At the PBEsol+U+D3 level, Mg substituting for Cu in orthorhombic CuGeO3 (space group Pmma) (12.5% Mg) (remark: not the ground state; doubtful) shows a net spin magnetic moment per cell of 3 Bohr magnetons and a maximum site-projected spin moment of 0.693 Bohr magnetons.
At the PBEsol+SOC level, rhenium incorporated on the tantalum sublattice in Li7TaO6 (space group R3, No. 146) (1-in-4 replacement) (remark: doubtful: the moment doesn't fit the electron count, so bands are partly filled on this k-mesh) shows a net spin magnetic moment per cell of 1.619 Bohr magnetons, a maximum site-projected spin moment of 1.096 Bohr magnetons and a maximum absolute m_orb over all atomic sites of 0.206 Bohr magnetons.
At the TM level, indium incorporated on the niobium sublattice in ferroelectric lithium niobate (1-in-8 replacement) shows a net spin magnetic moment per cell of 2 Bohr magnetons and a maximum site-projected spin moment of 0.445 Bohr magnetons.
According to DFT (PBEsol), mercury incorporated on the sodium sublattice in NaAg3HfS4 (space group P-43m, No. 215) (1-in-4 replacement) has a net spin magnetic moment per cell of 0.988 Bohr magnetons and a maximum site-projected spin moment of 0.298 Bohr magnetons.
According to r2SCAN+D3(BJ), a neutral tin-on-cadmium antisite in K2CdSn (space group Cmcm, No. 63) (supercell of 32 atoms) (remark: doubtful: the moment doesn't fit the electron count, so bands are partly filled on this k-mesh) has a net spin magnetic moment per cell of 1.25 Bohr magnetons and a maximum site-projected spin moment of 0.177 Bohr magnetons.
According to SCAN+rVV10, mercury incorporated on the aluminum sublattice in Y3AlC (space group Pm-3m, No. 221) (1-in-8 replacement) (remark: doubtful) has a net spin magnetic moment per cell of 0.405 Bohr magnetons and a maximum site-projected spin moment of 0.022 Bohr magnetons.
According to DFT (r2SCAN), Al substituting for Si (next to 3 Fe and 6 Ti) in TiFeSi (space group P-62m) (1 in 9) has a net spin magnetic moment per cell of 7.606 Bohr magnetons and a maximum site-projected spin moment of 1.375 Bohr magnetons.
According to hybrid DFT (HSE06), a neutral nitrogen monovacancy (site 1 of 8) in ScAlN2 (space group Pm, No. 6) (supercell of 32 atoms) (remark: doubtful) has a net spin magnetic moment per cell of 0.500 Bohr magnetons and a maximum site-projected spin moment of 0.077 Bohr magnetons.
At the MS-B86bl level, Na6Np2O7N (space group Cmmm) (close pair) shows a net spin magnetic moment per cell of 6 Bohr magnetons and a maximum site-projected spin moment of 2.087 Bohr magnetons.
At the r2SCAN+D3(BJ) level, a neutral potassium monovacancy in Rb3KAu2Sb2 (space group Pm, No. 6) (supercell of 32 atoms) (remark: doubtful: the moment doesn't fit the electron count, so bands are partly filled on this k-mesh) shows a net spin magnetic moment per cell of 0.725 Bohr magnetons and a maximum site-projected spin moment of 0.087 Bohr magnetons.
According to DFT (r2SCAN), tin incorporated on the aluminum sublattice (site 2 of 2) in ScAl2GaO6 (space group R3, No. 146) (1-in-8 replacement) has a net spin magnetic moment per cell of 0.999 Bohr magnetons and a maximum site-projected spin moment of 0.320 Bohr magnetons.
According to DFT (r2SCAN), hafnium incorporated on the silver sublattice in silver gallium telluride (space group I-42d, No. 122) (1-in-8 replacement) (remark: doubtful: the moment doesn't fit the electron count, so bands are partly filled on this k-mesh) has a net spin magnetic moment per cell of 1.653 Bohr magnetons and a maximum site-projected spin moment of 0.591 Bohr magnetons.